Simulation summary

We ran r²SCAN on monoclinic AlYN2 (C2/m) and found that its directionally averaged hole effective mass (harmonic mean) is 1.052 m0. We ran PBE on Cs2LiLuCl6 (R-3m) (+2.4% uniaxial strain along [11-20], other dimensions held) and found that its directionally averaged hole effective mass (harmonic mean) is 1.652 m0. We ran r²SCAN on rhombohedral InGaO3 (R3m) and found that its directionally averaged hole effective mass (harmonic mean) is 2.285 m0. When hexagonal ordered In0.5Ga0.5S (P-6m2) is calculated with optB86b-vdW, the directionally averaged hole effective mass (harmonic mean) is 0.364 m0. We ran PBEsol+D3(BJ)+SOC on tetragonal ordered AlP0.5As0.5 (P-4m2) and found that its directionally averaged hole effective mass (harmonic mean) is 0.302 m0. When trigonal Zn2CdMgO4 (P3m1) (+1.5% isotropic strain within the (0001) plane) is calculated with mBJ, the directionally averaged hole effective mass (harmonic mean) is 1.254 m0. We ran PBE on Mg2TiGeO6 (R3) (+3.6% biaxial strain in the (0001) plane) and found that its directionally averaged hole effective mass (harmonic mean) is 1.117 m0. When cubic SnK2Cl6 (Fm-3m) (1 GPa) is calculated with RPBE (remark: doubtful), the directionally averaged hole effective mass (harmonic mean) is 1.311 m0. We ran revPBE on monoclinic HgCd4Mg3Te8 (Pm) and found that its directionally averaged hole effective mass (harmonic mean) is 0.270 m0. When hexagonal ZrSiC2 (P6_3mc) is calculated with PBE, the directionally averaged hole effective mass (harmonic mean) is 0.700 m0. When TaNb3N4 (C2) (+2.25% shear strain between [100] and [001]) is calculated with rVV10 (remark: doubtful: the k-points may have missed a band edge, or a crossing of bands), the directionally averaged hole effective mass (harmonic mean) is 0.836 m0. We ran RPBE on orthorhombic ordered Mg0.75Zn0.25O (Imm2) and found that its directionally averaged hole effective mass (harmonic mean) is 2.013 m0. We ran PBEsol on InAl5As6 (P3m1) (+1.2% shear strain between [1-100] and [11-20]) and found that its directionally averaged hole effective mass (harmonic mean) is 0.245 m0, its strain energy is 0.431 meV per atom and its τ is 0.483 GPa. We ran r²SCAN on HfZrO4 (Pc) (+1.6% biaxial strain in the (001) plane) and found that its directionally averaged hole effective mass (harmonic mean) is 1.651 m0, its strain energy is 7.827 meV per atom and its mean in-plane stress σ∥ (positive = tensile) is 7.278 GPa. When orthorhombic Cr2LiNaF8 (Immm) (+1.6% isotropic strain within the (100) plane) is calculated with PBEsol (remark: doubtful), the directionally averaged hole effective mass (harmonic mean) is 6.228 m0. We ran PBE on half-Heusler PtHfGe (F-43m) and found that its directionally averaged hole effective mass (harmonic mean) is 0.298 m0. When rhombohedral Ta2LiKO6 (R3) (9 GPa) is calculated with PBEsol (remark: doubtful), the directionally averaged hole effective mass (harmonic mean) is 1.899 m0. When rhombohedral ordered Cd0.2Zn0.8S (R3m) (+2.4% (10-10) biaxial strain, out-of-plane dimension fixed) is calculated with PBE, the directionally averaged hole effective mass (harmonic mean) is 0.550 m0, the strain energy is 12.97 meV per atom and the mean in-plane stress σ∥ (positive = tensile) is 3.812 GPa. When trigonal ordered K0.5Na0.5Cl (P-3m1) (-0.75% isotropic strain within the (0001) plane) is calculated with TASK, the directionally averaged hole effective mass (harmonic mean) is 1.948 m0. We ran PBE+D3(BJ) on WMoS4 (Pmma) and found that its directionally averaged hole effective mass (harmonic mean) is 0.688 m0. When rhombohedral LiSbS2 (R-3m) is calculated with PBEsol, the directionally averaged hole effective mass (harmonic mean) is 0.856 m0, the Hill shear modulus is 30.05 GPa, the VRH Young's modulus is 74.95 GPa, the elastic constant C11 is 104.8 GPa and the elastic constant C12 is 32.51 GPa. We ran PBEsol on monoclinic Al3GaIn2N6 (Cm) (-1.6% [010] uniaxial strain) (remark: doubtful) and found that its directionally averaged hole effective mass (harmonic mean) is 0.564 m0. When monoclinic ordered Ge0.25Si0.75O2 (C2/m) is calculated with PBEsol, the directionally averaged hole effective mass (harmonic mean) is 1.240 m0. When Li2PbTa2O7 (I4/mmm) is calculated with PBEsol, the directionally averaged hole effective mass (harmonic mean) is 1.047 m0.